DFT results

Within r2SCAN, tetragonal KNaNbOF<sub>5</sub> (space group P4/nmm, tetragonal) is found to have a hole mass (along c) of 5.1 m_e. Ge3Te2Se (space group Pmmn) was studied in r2SCAN+rVV10, where its band centre from the valence band top (filled shells, Te 5p) equals -3.34 eV, its electrons per atom (filled shells, Se 4p) equals 4.3 and its band centre from the valence band top (filled shells, Se 4p) equals -3.60 eV. YZr2NiCu2Al3 (space group Amm2) was studied in r2SCAN, where its mean interband ε2 from 800 to 2500 nm equals 35. WO(P2O7) (space group Pnma) was studied in r2SCAN+rVV10, where its mean Bader basin volume (W) equals 8.9 Å³, its mean Bader basin volume (P) equals 2.8 Å³ and its mean Bader basin volume (O) equals 15.2 Å³. Within r2SCAN+U shifted to the HSE06 gap, monoclinic MnNbVO<sub>6</sub> (space group P2<sub>1</sub>/m, monoclinic) is found to have a computed onset above band gap of 0.01 eV, an onset of direct absorption at 10 per μm of 3.25 eV, a direct absorption at 589 nm of 0.00 per μm and an efficiency of an ideal solar cell 0.5 μm thick by direct absorption of 12.8 %. Within r2SCAN, orthorhombic CoInGa<sub>2</sub> (space group Cmcm, orthorhombic) is found to have a nearest neighbours (Co–Ga) of 2.49 Å and a nearest neighbours (Co–In) of 2.58 Å. Within r2SCAN, epsilon-Yb<sub>2</sub>S<sub>3</sub> is found to have a wavelength (dip in reflectance) of 650 nm and a reflectance (dip in reflectance) of 10 %. cubic HfO<sub>2</sub> was studied in r2SCAN + SOC, where its valence spin splitting equals 0.00 meV, its valence spin splitting coefficient α equals 0.00 eV Å, its conduction spin splitting equals 0.00 meV and its conduction spin splitting coefficient α equals 0.00 eV Å.